Calculations on the band of the C-C stretch of CH3 bonded to C (mixed with the N-C stretch of CH3 bonded to N; the higher in wavenumber of 2 such; 2 modes per cell) at the reacting site after the step N-H* + Hf(NEtMe)4 → N-Hf(NEtMe)3* + HNEtMe on low-cristobalite SiO2(101) (NH2 coverage: 4.9 nm⁻²) (1.6 nm² cell) with r2SCAN+rVV10 (remark: such values missed their lab check in r2SCAN+rVV10; one of several forms of this termination; the product may have lower forms) yield a lowest harmonic frequency in the band of 1007 cm⁻¹, an upper end of the band's harmonic frequency range of 1041 cm⁻¹, a harmonic frequency (E ⊥ surface) of 1033 cm⁻¹ and a harmonic vibrational wavenumber for polarisation in the surface plane of 1020 cm⁻¹.

Calculations on Mn in solid solution in trigonal Nb2N (diniobium nitride) [P-31m] (rich limits set by the pure elements or spontaneous vacancies, ignoring other compounds) with r2SCAN meta-GGA (remark: not checked against measurements) yield an equilibrium activation energy for diffusion by the interstitial mechanism, relative to its most stable site (Nb-rich limit) of 4.40 eV and an equilibrium activation energy for diffusion by the interstitial mechanism, relative to its most stable site (N-rich limit) of 5.98 eV.